DFT results

orthorhombic Ag2Cu2Al (space group Imm2, #44) (uniaxial strain ∥ [100]: -3%, transverse dimensions constant) was studied in r2SCAN, where its average nearest-neighbor distance ⟨d_NN⟩ equals 2.619 Å, its shortest Al nearest-neighbour distance equals 2.557 Å and its maximum distance from Al to its first-shell neighbors equals 2.992 Å.